{"formula": "AlNaSe2(101) slab", "sg": "I-42d, No. 122", "xc": "r2SCAN meta-GGA", "remark": "perhaps lowered by a distortion", "surface energy σ [J/m²]": 0.49}
{"formula": "MnZr3(P2O7)4", "sg": "P1", "xc": "r2SCAN meta-GGA", "remark": "the magnetic order is undecided", "net magnetic moment μ [μB/atom]": 0.07}
{"formula": "AlCu2BSe4", "sg": "I-4, No. 82", "xc": "r2SCAN meta-GGA", "conduction-band density of states effective mass [m₀]": 0.18, "m*_DOS,h [m₀]": 1.02, "minimum CB to CB+1 separation ΔE_min around the CBM [eV]": 0.05, "electron effective mass in the lightest direction [m₀]": 0.18, "maximum directional electron effective mass [m₀]": 0.20, "abs(E_c↑ − E_c↓) [eV]": 0.00}
{"formula": "cubic BaTiO3", "sg": "Pm-3m", "xc": "r2SCAN+U+rVV10", "net magnetic moment μ [μB/atom]": 0.00}
{"formula": "Ga7AlO12", "sg": "P-1", "case": "interstitial Ne", "xc": "the study of a defect (r2SCAN, against HSE06's band edges)", "defect formation energy at mid-gap under the most favorable growth conditions [eV]": 3.11, "interstitial E_f at E_F = E_g/2 (elemental chemical potential) [eV]": 3.11}
{"formula": "Ga2Fe3Mn3", "sg": "Pmmm, No. 47", "xc": "r2SCAN meta-GGA", "mean E_vac for a set of vacancies [eV]": 1.59}
{"formula": "ZrIn8Si7O28", "sg": "Cm, No. 8", "xc": "B3LYP", "volume per atom [A^3/atom]": 12.7}
{"formula": "HgAg2GeTeS3(010) slab", "sg": "Cm, No. 8", "xc": "the study of adsorption in HSE06 (starting from r2SCAN+rVV10's structures)", "CO adsorption energy (HSE06) [eV]": -0.23}
{"formula": "Ni13Fe3", "sg": "Im-3m, No. 229", "xc": "r2SCAN meta-GGA", "ρ [g/cm3]": 8.96, "decomposition energy (negative if stable) [meV atom⁻¹]": 10, "cohesion energy [eV per atom]": 4.74, "D(E_F) [per eV per atom]": 0.71}
{"formula": "Cu3InTe4", "sg": "I-42m", "case": "(102) surface", "xc": "r2SCAN meta-GGA", "remark": "on (102), nearest to Te", "r2SCAN activation energy for H2 dissociation from the gas phase [eV]": 0.83, "transition-state (TS) energy for H2 splitting at the r2SCAN level [eV]": 0.83, "H2 dissociated-state energy with the fragments next to each other (r2SCAN meta-GGA) [eV]": 0.53}
{"formula": "Ti3B4", "sg": "Immm, No. 71", "xc": "DFT (PBEsol)", "modulus of elasticity in shear [GPa]": 226, "elastic modulus (E) [GPa]": 515}
{"formula": "Ag2InAlTe2Se2", "sg": "C2", "xc": "r2SCAN+rVV10", "incompressibility [GPa]": 50}